DFT results

Crystal	Symmetry	Functional	Result
Ca8RhAg2	C2/m	r2SCAN	unscreened plasma frequency 3.13 eV; RMS Fermi velocity 4.04 ×10⁵ m/s; ρλ 21.9 ×10⁻¹⁶ Ω m²; smallest principal plasma frequency 2.89 eV; Drude plasma energy (maximum over directions) 3.54 eV; electrical resistivity times electron mean free path (ρ·λ) for transport along the best axis 18.0 ×10⁻¹⁶ Ω m²
Ca1 Pd2 Sn1	R-3m	r2SCAN	unscreened plasma frequency 6.33 eV; RMS Fermi velocity 8.49 ×10⁵ m/s; ρλ 10.9 ×10⁻¹⁶ Ω m²; smallest principal plasma frequency 4.85 eV; Drude plasma energy (maximum over directions) 6.96 eV; electrical resistivity times electron mean free path (ρ·λ) for transport along the best axis 9.25 ×10⁻¹⁶ Ω m²
YZrFe4	F-43m	r2SCAN	unscreened plasma frequency 2.86 eV; RMS Fermi velocity 3.86 ×10⁵ m/s; ρλ 27.2 ×10⁻¹⁶ Ω m²; spin polarization of the current 57 %
Ge5 Ir3 Pr2	Ibam	r2SCAN	unscreened plasma frequency 2.47 eV; RMS Fermi velocity 3.67 ×10⁵ m/s; ρλ 32.8 ×10⁻¹⁶ Ω m²; smallest principal plasma frequency 2.31 eV; Drude plasma energy (maximum over directions) 2.61 eV; electrical resistivity times electron mean free path (ρ·λ) for transport along the best axis 30.6 ×10⁻¹⁶ Ω m²
kagome Fe3Sn2	-	r2SCAN	unscreened plasma frequency 3.90 eV; RMS Fermi velocity 4.32 ×10⁵ m/s; ρλ 17.1 ×10⁻¹⁶ Ω m²; smallest principal plasma frequency 3.53 eV; Drude plasma energy (maximum over directions) 4.07 eV; electrical resistivity times electron mean free path (ρ·λ) for transport along the best axis 15.4 ×10⁻¹⁶ Ω m²
Ag1 Nb3 S8 V1	R3m	r2SCAN+rVV10	unscreened plasma frequency 1.95 eV; RMS Fermi velocity 2.63 ×10⁵ m/s; ρλ 39.9 ×10⁻¹⁶ Ω m²; smallest principal plasma frequency 0.15 eV; Drude plasma energy (maximum over directions) 2.38 eV; electrical resistivity times electron mean free path (ρ·λ) for transport along the best axis 26.7 ×10⁻¹⁶ Ω m²
Al1 Ga1 Y1	Pnma	r2SCAN	unscreened plasma frequency 3.37 eV; RMS Fermi velocity 4.00 ×10⁵ m/s; ρλ 18.4 ×10⁻¹⁶ Ω m²; smallest principal plasma frequency 2.86 eV; Drude plasma energy (maximum over directions) 3.88 eV; electrical resistivity times electron mean free path (ρ·λ) for transport along the best axis 13.0 ×10⁻¹⁶ Ω m²
Ag1 Fe2 Pd3	P4/mmm	r2SCAN	unscreened plasma frequency 6.34 eV; RMS Fermi velocity 5.64 ×10⁵ m/s; ρλ 8.79 ×10⁻¹⁶ Ω m²; smallest principal plasma frequency 5.99 eV; Drude plasma energy (maximum over directions) 6.50 eV; electrical resistivity times electron mean free path (ρ·λ) for transport along the best axis 7.64 ×10⁻¹⁶ Ω m²
Cu1 Ga4 Y5	P4/mmm	r2SCAN	unscreened plasma frequency 3.17 eV; RMS Fermi velocity 3.72 ×10⁵ m/s; ρλ 22.7 ×10⁻¹⁶ Ω m²; smallest principal plasma frequency 2.42 eV; Drude plasma energy (maximum over directions) 3.48 eV; electrical resistivity times electron mean free path (ρ·λ) for transport along the best axis 18.6 ×10⁻¹⁶ Ω m²
La2NiBeI	P-6m2	r2SCAN+rVV10	unscreened plasma frequency 2.48 eV; RMS Fermi velocity 3.47 ×10⁵ m/s; ρλ 29.5 ×10⁻¹⁶ Ω m²; smallest principal plasma frequency 0.50 eV; Drude plasma energy (maximum over directions) 3.02 eV; electrical resistivity times electron mean free path (ρ·λ) for transport along the best axis 20.0 ×10⁻¹⁶ Ω m²
YScMg3	P-1	r2SCAN	unscreened plasma frequency 2.87 eV; RMS Fermi velocity 3.17 ×10⁵ m/s; ρλ 20.6 ×10⁻¹⁶ Ω m²; smallest principal plasma frequency 2.55 eV; Drude plasma energy (maximum over directions) 3.13 eV; electrical resistivity times electron mean free path (ρ·λ) for transport along the best axis 17.7 ×10⁻¹⁶ Ω m²
SrAu6Bi2	Immm	r2SCAN	unscreened plasma frequency 4.18 eV; RMS Fermi velocity 6.57 ×10⁵ m/s; ρλ 20.1 ×10⁻¹⁶ Ω m²; smallest principal plasma frequency 3.55 eV; Drude plasma energy (maximum over directions) 4.84 eV; electrical resistivity times electron mean free path (ρ·λ) for transport along the best axis 16.5 ×10⁻¹⁶ Ω m²